DFT results

When vacancy-assisted palladium migration in NbSi₂ in P6₂22 (on Si's site, paired with a vacancy of Si, rich limits set by the pure elements or spontaneous vacancies, ignoring other compounds) is calculated with PBEsol on r²SCAN geometries (remark: the same calculation in r2SCAN missed its lab check; diffusion in real samples may be far faster), the activation energy of diffusion with equilibrium vacancies (Nb-rich) is 2.43 eV and the activation energy of diffusion with equilibrium vacancies (Si-rich) is 3.42 eV.

We ran optB86b-vdW on r²SCAN geometries on vacancy-assisted vanadium migration in Al₃Ni₂ in P3̄m1 (on Ni's site, paired with a vacancy of Ni, rich limits set by the pure elements or spontaneous vacancies, ignoring other compounds) (remark: the same calculation in r2SCAN missed its lab check; an upper bound; diffusion in real samples may be far faster) and found that its activation energy of diffusion with equilibrium vacancies (Ni-rich) is 3.56 eV and its activation energy of diffusion with equilibrium vacancies (Al-rich) is 2.01 eV.